Computed values

[DFT-r2SCAN] low-density amorphous InGaZnO4 (5.24 g/cm³), H atom (neighbours Zn at 1.68 Å (which has 2 O), In at 1.90 Å (4 O); nearest O at 2.78 and 2.80 Å) at an O vacancy holding one H (charge 0; as H on metal; the missing O was bonded to 1 In and 2 Zn; nearest metals Zn at 1.9 Å, In at 2.4 Å, Zn at 2.9 Å, Ga at 3.1 Å and Ga at 3.4 Å) (remark: a learned potential made the glass; the structure isn't a minimum in HSE06; this form is never the stable one in HSE06): atomic s spin population ρ_s in the PAW sphere = 0.012 electrons
[HSE06 on r2SCAN geometries] amorphous indium gallium zinc oxide with an atomic ratio of In:Ga:Zn = 1:3:6, O atom (neighbours Ga at 1.81 Å (which has 3 O), Ga at 1.83 Å (3 O), Zn at 2.04 Å (4 O); 2.63 Å from the defect) at an O vacancy holding one H (charge 0; as H on metal; the missing O was bonded to 1 Ga and 3 Zn; nearest metals Ga at 1.8 Å, Zn at 1.9 Å, Zn at 2.2 Å, Zn at 2.7 Å and Zn at 3.3 Å) (remark: a learned potential made the glass; this form is never the stable one in HSE06): atomic s spin population ρ_s in the PAW sphere = 0.005 electrons, p-projected spin density integrated over the atomic PAW sphere = 0.054 electrons
[DFT-r2SCAN] amorphous indium gallium zinc oxide with an atomic ratio of In:Ga:Zn = 2:1:3, In atom (neighbours O at 2.08, 2.10, 2.14, 2.16 and 2.16 Å; nearest metal Zn at 2.93 Å; 5.45 Å from the defect) at an O vacancy (charge +1; the missing O was bonded to 2 In and 2 Zn; nearest metals In at 1.8 Å, Zn at 1.8 Å, Zn at 2.4 Å, In at 2.4 Å and Zn at 3.7 Å) (remark: a learned potential made the glass; it may ionize in a larger cell; this form is never the stable one in HSE06): atomic s spin population ρ_s in the PAW sphere = 0.002 electrons, p-projected spin density integrated over the atomic PAW sphere = 0.002 electrons, atomic d spin population ρ_d within the PAW radius = 0.001 electrons
[LAK on r2SCAN geometries] am-Ga2O3, O atom (neighbours Ga at 1.82 Å (which has 4 O), Ga at 1.91 Å (4 O), Ga at 2.05 Å (5 O); 1.87 Å from the defect) at an O vacancy (charge +1; the missing O was bonded to 3 Ga; nearest metals Ga at 1.7 Å, Ga at 2.0 Å, Ga at 2.3 Å, Ga at 3.3 Å and Ga at 3.3 Å) (remark: a learned potential made the glass; this form is never the stable one in HSE06): atomic s spin population ρ_s in the PAW sphere = 0.007 electrons, p-projected spin density integrated over the atomic PAW sphere = 0.061 electrons
[HSE06 on r2SCAN geometries] am-In2O3, O atom (neighbours In at 2.20 Å (which has 5 O), In at 2.21 Å (4 O), In at 2.24 Å (5 O), In at 2.27 Å (5 O); 2.66 Å from the defect) at an O vacancy (charge +1; the missing O was bonded to 4 In; nearest metals In at 2.0 Å, In at 2.3 Å, In at 2.4 Å, In at 2.8 Å and In at 4.0 Å) (remark: a learned potential made the glass; it may ionize in a larger cell; this form is never the stable one in HSE06): atomic s spin population ρ_s in the PAW sphere = 0.009 electrons, p-projected spin density integrated over the atomic PAW sphere = 0.047 electrons
[LAK on r2SCAN geometries] amorphous indium-gallium oxide (1:5 In:Ga), Ga atom (neighbours O at 1.83, 1.91 and 1.91 Å; nearest metal Ga at 3.04 Å; 1.8 Å from the defect) with the most spin in its sphere at an O vacancy (charge +1; the missing O was bonded to 3 Ga; nearest metals Ga at 1.8 Å, Ga at 1.8 Å, Ga at 2.1 Å, Ga at 3.6 Å and Ga at 3.7 Å) (remark: a learned potential made the glass; this form is never the stable one in HSE06): atomic s spin population ρ_s in the PAW sphere = 0.127 electrons, p-projected spin density integrated over the atomic PAW sphere = 0.100 electrons, atomic d spin population ρ_d within the PAW radius = 0.008 electrons
[HSE06 on r2SCAN geometries] amorphous indium gallium zinc oxide with an atomic ratio of In:Ga:Zn = 1:4:1, Ga atom (neighbours O at 1.87, 1.94, 1.94, 1.97, 2.14 and 2.32 Å; nearest metal Ga at 2.90 Å; 4.03 Å from the defect) at interstitial H (charge 0; as a hydroxyl; nearest metals Ga at 2.1 Å, Ga at 2.4 Å, Zn at 2.4 Å, Ga at 2.6 Å and Ga at 3.3 Å) (remark: a learned potential made the glass; it may ionize in a larger cell; this form is never the stable one in HSE06): atomic s spin population ρ_s in the PAW sphere = 0.003 electrons, p-projected spin density integrated over the atomic PAW sphere = 0.002 electrons, atomic d spin population ρ_d within the PAW radius = 0.000 electrons
[DFT-r2SCAN] amorphous indium-gallium oxide (1:2 In:Ga), In atom (neighbours O at 2.08, 2.09, 2.21, 2.27, 2.27 and 2.41 Å; nearest metal Ga at 3.09 Å; 4.67 Å from the defect) at an O vacancy (charge +1; the missing O was bonded to 1 In and 2 Ga; nearest metals In at 2.1 Å, Ga at 2.3 Å, Ga at 2.4 Å, In at 3.1 Å and Ga at 3.5 Å) (remark: a learned potential made the glass; this form is never the stable one in HSE06): atomic s spin population ρ_s in the PAW sphere = 0.003 electrons, p-projected spin density integrated over the atomic PAW sphere = 0.001 electrons, atomic d spin population ρ_d within the PAW radius = 0.001 electrons
[LAK on r2SCAN geometries] amorphous In-Zn oxide (In:Zn = 1:2), O atom (neighbours Zn at 1.95 Å (which has 4 O), Zn at 2.00 Å (4 O), In at 2.20 Å (4 O), In at 2.23 Å (6 O); 3.61 Å from the defect) at an O vacancy (charge +1; the missing O was bonded to 2 In and 2 Zn; nearest metals In at 1.8 Å, Zn at 2.0 Å, In at 2.6 Å, Zn at 3.0 Å and Zn at 3.0 Å) (remark: a learned potential made the glass; this form is never the stable one in HSE06): atomic s spin population ρ_s in the PAW sphere = 0.004 electrons, p-projected spin density integrated over the atomic PAW sphere = 0.071 electrons
[LAK on r2SCAN geometries] amorphous indium gallium zinc oxide with an atomic ratio of In:Ga:Zn = 1:2:1, O atom (neighbours Ga at 1.92 Å (which has 5 O), In at 2.15 Å (4 O), In at 2.21 Å (5 O), In at 2.38 Å (6 O); 3.55 Å from the defect) at an O vacancy holding one H (charge 0; as H on metal; the missing O was bonded to 1 In and 2 Zn; nearest metals Zn at 1.8 Å, Zn at 1.8 Å, In at 2.6 Å, Ga at 3.3 Å and Ga at 3.7 Å) (remark: a learned potential made the glass; this form is never the stable one in HSE06): atomic s spin population ρ_s in the PAW sphere = 0.007 electrons, p-projected spin density integrated over the atomic PAW sphere = 0.086 electrons
[LAK on r2SCAN geometries] amorphous gallium-zinc oxide (1:1 Ga:Zn), H atom (neighbours Zn at 1.76 Å (which has 4 O); nearest O at 2.22 and 2.44 Å) with the most spin in its sphere at interstitial H (charge 0; as H on metal; nearest metals Zn at 1.8 Å, Ga at 2.6 Å, Ga at 2.7 Å, Ga at 2.8 Å and Ga at 2.9 Å) (remark: a learned potential made the glass; this form is never the stable one in HSE06): atomic s spin population ρ_s in the PAW sphere = 0.283 electrons
[LAK on r2SCAN geometries] amorphous indium gallium zinc oxide with an atomic ratio of In:Ga:Zn = 5:1:6, In atom (neighbours O at 2.06, 2.11, 2.20 and 2.21 Å; nearest metal Zn at 3.02 Å; 1.96 Å from the defect) with the most spin in its sphere at an O vacancy (charge +1; the missing O was bonded to 1 In, 1 Ga and 2 Zn; nearest metals Ga at 1.9 Å, In at 2.0 Å, Zn at 2.0 Å, Zn at 2.8 Å and Zn at 2.9 Å) (remark: a learned potential made the glass; it may ionize in a larger cell; this form is never the stable one in HSE06): atomic s spin population ρ_s in the PAW sphere = 0.080 electrons, p-projected spin density integrated over the atomic PAW sphere = 0.087 electrons, atomic d spin population ρ_d within the PAW radius = 0.006 electrons
[HSE06 on r2SCAN geometries] amorphous gallium-zinc oxide (1:2 Ga:Zn), Ga atom (neighbours O at 1.87, 1.93, 1.97, 2.00 and 2.02 Å; nearest metal Ga at 2.80 Å; 5.02 Å from the defect) at an O vacancy (charge +1; the missing O was bonded to 4 Zn; nearest metals Zn at 1.7 Å, Zn at 1.7 Å, Zn at 2.2 Å, Zn at 3.2 Å and Zn at 3.3 Å) (remark: a learned potential made the glass; the structure isn't a minimum in HSE06; this form is never the stable one in HSE06): atomic s spin population ρ_s in the PAW sphere = 0.002 electrons, p-projected spin density integrated over the atomic PAW sphere = 0.002 electrons, atomic d spin population ρ_d within the PAW radius = 0.001 electrons
[LAK on r2SCAN geometries] amorphous indium gallium zinc oxide with an atomic ratio of In:Ga:Zn = 1:1:2, Ga atom (neighbours O at 1.82, 1.82, 1.87 and 1.88 Å; nearest metal Zn at 3.04 Å; 3.81 Å from the defect) at an O vacancy (charge +1; the missing O was bonded to 1 In, 1 Ga and 2 Zn; nearest metals In at 1.6 Å, Zn at 2.3 Å, Zn at 2.5 Å, Ga at 2.7 Å and Zn at 3.5 Å) (remark: a learned potential made the glass; this form is never the stable one in HSE06): atomic s spin population ρ_s in the PAW sphere = -0.002 electrons, p-projected spin density integrated over the atomic PAW sphere = -0.003 electrons, atomic d spin population ρ_d within the PAW radius = 0.001 electrons
[DFT-r2SCAN] amorphous indium-gallium oxide (1:1 In:Ga), Ga atom (neighbours O at 1.87, 1.88, 1.97 and 2.16 Å; nearest metal Ga at 2.64 Å; 1.68 Å from the defect) with the most spin in its sphere at an O vacancy (charge +1; the missing O was bonded to 1 In and 2 Ga; nearest metals Ga at 1.7 Å, Ga at 2.0 Å, In at 2.3 Å, In at 3.5 Å and In at 3.5 Å) (remark: a learned potential made the glass; this form is never the stable one in HSE06): atomic s spin population ρ_s in the PAW sphere = 0.074 electrons, p-projected spin density integrated over the atomic PAW sphere = 0.076 electrons, atomic d spin population ρ_d within the PAW radius = 0.010 electrons
[LAK on r2SCAN geometries] amorphous indium gallium zinc oxide with an atomic ratio of In:Ga:Zn = 2:1:2, In atom (neighbours O at 2.06, 2.06, 2.20, 2.23 and 2.28 Å; nearest metal Zn at 2.98 Å; 7.25 Å from the defect) at an O vacancy holding one H (charge 0; as H on metal; the missing O was bonded to 2 In and 2 Zn; nearest metals Zn at 1.9 Å, In at 2.1 Å, In at 2.3 Å, Zn at 2.4 Å and Ga at 2.7 Å) (remark: a learned potential made the glass; it may ionize in a larger cell; this form is never the stable one in HSE06): atomic s spin population ρ_s in the PAW sphere = 0.003 electrons, p-projected spin density integrated over the atomic PAW sphere = 0.001 electrons, atomic d spin population ρ_d within the PAW radius = 0.000 electrons
[LAK on r2SCAN geometries] amorphous indium gallium zinc oxide with an atomic ratio of In:Ga:Zn = 1:3:2, O atom (neighbours Ga at 1.78 Å (which has 3 O), Ga at 1.90 Å (5 O), In at 2.35 Å (5 O); 3.76 Å from the defect) at an O vacancy holding one H (charge 0; as H on metal; the missing O was bonded to 1 In, 1 Ga and 1 Zn; nearest metals Zn at 1.9 Å, In at 2.2 Å, Ga at 2.9 Å, Zn at 3.3 Å and Zn at 3.7 Å) (remark: a learned potential made the glass; this form is never the stable one in HSE06): atomic s spin population ρ_s in the PAW sphere = 0.002 electrons, p-projected spin density integrated over the atomic PAW sphere = 0.054 electrons
[DFT-r2SCAN] amorphous Ga-Zn oxide (Ga:Zn = 5:1), Ga atom (neighbours O at 1.81, 1.82 and 1.87 Å; nearest metal Ga at 2.80 Å; 1.83 Å from the defect) with the most spin in its sphere at an O vacancy holding one H (charge 0; as H on metal; the missing O was bonded to 2 Ga and 1 Zn; nearest metals Ga at 1.7 Å, Ga at 1.8 Å, Zn at 2.4 Å, Ga at 2.9 Å and Ga at 3.1 Å) (remark: a learned potential made the glass; this form is never the stable one in HSE06): atomic s spin population ρ_s in the PAW sphere = 0.060 electrons, p-projected spin density integrated over the atomic PAW sphere = 0.103 electrons, atomic d spin population ρ_d within the PAW radius = 0.014 electrons